First-principles data

intermetallic Pd13Al9 in P-3m1, no. 164, point defect In_Al (site 1 of 3), 1 in every 18 substituted; HSE06 hybrid DFT; electronic density of states near the Fermi level (within about 0.4 eV) 0.237 states/eV per atom
intermetallic Co2FeAl in Fm-3m, no. 225, point defect In_Co, 1 in every 16 substituted; r2SCAN meta-GGA (remark: doubtful); electronic density of states near the Fermi level (within about 0.4 eV) 0.306 states/eV per atom
intermetallic LaSc3Zn4 in P4/mmm, no. 123, point defect Hf_Sc (site 2 of 3), 1 in every 12 substituted; r2SCAN+D3(BJ); electronic density of states near the Fermi level (within about 0.4 eV) 0.825 states/eV per atom
D022 TaAl3, point defect Pd_Al (site 2 of 2), 1 in every 27 substituted; HSE06 hybrid DFT; electronic density of states near the Fermi level (within about 0.4 eV) 0.221 states/eV per atom